compound	space group	method	K_0 [GPa]
MgLaZn	P-62m	hybrid DFT (HSE06)	43